Calculated properties

formula & symmetry & case & method & remark & formation energy [eV/atom] \\
\hline
Sr2Cu2SiGe5 & Amm2 & - & BLYP & doubtful: it includes the strain energy of another functional's geometry & -0.2 \\
CoCu4In7 & Cmm2 & - & MACE-MPA-0 (machine-learned potential) & - & 0.1 \\
Mg4IrPtIn2 & P-6m2 & - & MACE-MPA-0 (machine-learned potential) & - & -0.4 \\
Ru5RhAl6 & Cmmm & - & PBEsol & - & -0.7 \\
KLiSn4Br10 & I422 & - & LDA & doubtful: it includes the strain energy of another functional's geometry & -1.2 \\
ScFe2CoC & P4/mmm & - & rVV10 & doubtful: it includes the strain energy of another functional's geometry & -0.2 \\
NbV2Se4Te2 & P3m1 & spins ferromagnetic & LDA & doubtful: it includes the strain energy of another functional's geometry & -0.6 \\
Ca2LaRuO6 & C2/m & - & r2SCAN & - & -2.6 \\
MgNbOsAl & F-43m & - & PBEsol & - & -0.3 \\
Hg2SiTe4 & Aem2 & - & PET-MAD-S 1.6 (machine-learned potential) & - & -0.1 \\
In7GaP2As6 & Pmm2 & - & PBEsol & - & -0.2 \\
BaSrCd2 & R3m & - & SOGGA & - & -0.2 \\